{"formula": "partially I-substituted Si(111):H (one H per top Si atom, 0.9 H nm⁻² exchanged for I)", "case": "removal of one surface atom as SiI(g), 1.15 nm² cell", "xc": "rev-vdW-DF2//r²SCAN+rVV10", "remark": "not checked against measurements; an upper bound", "removal energy of the most easily removed site found, with surface species providing any ligands [eV]": 5.89}